Simulation summary

crystal & system & theory & remark & binding energy (positive if bound) relative to a free CH3 radical (charge 0 before and after) [eV] & binding energy (positive if bound) relative to a free CH3 radical (Fermi level at the VBM of Si0.75Ge0.25) [eV] & binding energy (positive if bound) relative to a free CH3 radical (Fermi level at mid-gap of Si0.75Ge0.25) [eV] & binding energy (positive if bound) relative to a free CH3 radical (Fermi level at the CBM of Si0.75Ge0.25) [eV] \\
\hline
Si dangling bond (backed by three Si) with added CH3 near the interface of SiO2 on Si0.75Ge0.25(001) strained to Si & within Si0.75Ge0.25, 0.8 Å from interface no. 2 & HISS & one site in one model; the site was built around H, so may be tight; a lower structure may be missing; its depth differs with its charge; not checked against measurements & 2.41 & 2.41 & 2.41 & 2.23 \\